Calculated properties

Task: estimate the B3LYP-D4/C-PCM with 12 explicit outer waters result for [Zr(H$_{3}$SiO$_{4}$)(OH)$_{3}$(H$_{2}$O)$_{2}$] in water (octahedral, singlet, ligand bound by 1 O, protonated at O ×3; ligand, in any protonation state: silicate).
Answer: d$_{av}$(Zr–O_ligand) 2.052 Å, average Zr–O distance to the hydroxo ligands 2.043 Å, average Zr–O$_{w}$ bond distance 2.313 Å, number of H-bonds donated to outer-shell waters 7 and number of solute–outer water hydrogen bonds with the solute as acceptor 6